rhombohedral Al2CS (space group #160) by PET-MAD-S 1.6 (machine-learned potential) -> formation energy from the elements -0.6 eV per atom
KLiTaNbO6 (space group R3) by r²SCAN (remark: doubtful: it includes the strain energy of another functional's geometry) -> formation energy from the elements -2.8 eV per atom
monoclinic Al2B3As4P (space group #8) by GGA-PBEsol -> formation energy from the elements -0.1 eV per atom
monoclinic InAlGaSbAs2 (space group #5) by r²SCAN -> formation energy from the elements -0.4 eV per atom
rhombohedral Pt2STe (space group #160), sheet, 1 ML by MACE-MPA-0 (machine-learned potential) (remark: doubtful: it includes the strain energy of another functional's geometry) -> formation energy from the elements -0.3 eV per atom
La6TiVO12 (space group P-62m) by GGA-PBEsol -> formation energy from the elements -3.1 eV per atom
triclinic HfTaTiRuO8 (space group #2) by SevenNet-0 (machine-learned potential) -> formation energy from the elements -2.6 eV per atom
monoclinic Zn2SSe (space group #8) by PET-OMAD-S (machine-learned potential) -> formation energy from the elements -0.7 eV per atom